SiH4 adsorbed on Co/Si-terminated CoSi(100) precovered with 3.2 Me-amd per nm², 1.56 nm² cell, Me-amd: N,N'-dimethylacetamidinate | r²SCAN+rVV10//rev-vdW-DF2 (remark: the same calculation in rev-vdW-DF2 missed its lab check on clean surfaces; it may split as it lands; the layer has a lower arrangement that the search missed; the slab's lower magnetic state isn't used) | ΔE_ads (negative for stable adsorption): -1.14 eV
AlEt3 adsorbed on θ-TaN(0001), with a full layer of NH in the places of the next N, molecularly adsorbed at 1.12 per nm² | r²SCAN+rVV10 (remark: not checked against measurements; an idealized termination; counts from the monomer, though the vapour can be largely dimers) | binding energy to the surface (negative if bound): -1.06 eV
adsorbed methanol on the bare (110) surface of niobium, molecularly adsorbed at 0.81 per nm² | rev-vdW-DF2 (remark: the same calculation in r2SCAN+rVV10 missed its lab check; at best metastable, as a reacted form is lower in r2SCAN+rVV10) | binding energy to the surface (negative if bound): -0.88 eV
Co(acac)2 adsorbed on Si-terminated CoSi2(111) precovered with 5.4 Cl per nm², 1.49 nm² cell, acac: acetylacetonate | RPBE//rev-vdW-DF2 (remark: the same calculation in rev-vdW-DF2 missed its lab check on clean surfaces) | ΔE_ads (negative for stable adsorption): 0.06 eV
HI adsorbed on Si-terminated NbSi2(10-12) precovered with 7.8 F per nm², 1.53 nm² cell | RPBE//rev-vdW-DF2 (remark: the same calculation in rev-vdW-DF2 missed its lab check on clean surfaces; the surface itself rearranges; the layer rearranges into a lower form than its reference) | ΔE_ads (negative for stable adsorption): 0.14 eV | ΔΔE_ads vs. clean surface (positive = weaker binding): 0.05 eV
MoF6 on the clean bixbyite In2O3(111) surface, molecularly adsorbed at 0.56 per nm² | r²SCAN+rVV10 (remark: not checked against measurements; partly dissociated, with a bond stretched by over 18%; at best metastable, as a reacted form is lower in r2SCAN+rVV10; a bond of the surface opens) | binding energy to the surface (negative if bound): -2.13 eV
CF2 adsorbed on bare tetragonal SrTiO3(001), TiO2-ended, coverage 0.83 per nm², intact | ωB97M-V//r²SCAN+rVV10 (remark: not checked against measurements; the real surface's reconstruction is left out; at best metastable, as a reacted form is lower in r2SCAN+rVV10) | binding energy to the surface (negative if bound): -2.13 eV
NH3(ads) on Ir(100) | RPBE//rev-vdW-DF2 (remark: the same calculation in rev-vdW-DF2 missed its lab check) | ΔE_ads (negative for stable adsorption): -0.86 eV
SiH2I2 on the Si-terminated (111) surface of NiSi2 precovered with 6.1 I/nm², 1.15 nm² surface supercell | r²SCAN+rVV10//rev-vdW-DF2 (remark: the same calculation in rev-vdW-DF2 missed its lab check on clean surfaces) | ΔE_ads (negative for stable adsorption): -0.64 eV | ΔΔE_ads vs. clean surface (positive = weaker binding): -0.09 eV
Cl-precovered Ru(0001) (6.9 Cl per nm²) with adsorbed NH3, 1.02 nm² surface supercell | rev-vdW-DF2 (remark: this method missed its lab check on clean surfaces) | ΔE_ads (negative for stable adsorption): -1.15 eV | ΔΔE_ads vs. clean surface (positive = weaker binding): 0.03 eV
adsorbed WF6 on a GaN(0001) surface with H on 75% of the top Ga atoms, molecularly adsorbed at 0.95 per nm² | RPBE-D3//r²SCAN+rVV10 (remark: not checked against measurements; the slab has an unscreened polarization field; a bond of the surface opens) | binding energy to the surface (negative if bound): -0.42 eV
SiCl4 adsorbed on the silicon-terminated (112) face of tetragonal MoSi2 already covered with 14.5 fluorine atoms per square nanometer, 1.24 nm² surface supercell | r²SCAN+rVV10//rev-vdW-DF2 (remark: the same calculation in rev-vdW-DF2 missed its lab check on clean surfaces; the surface itself rearranges; the layer has a lower arrangement that the search missed; may include a further rebuilding of the surface) | ΔE_ads (negative for stable adsorption): -0.55 eV | ΔΔE_ads vs. clean surface (positive = weaker binding): -0.12 eV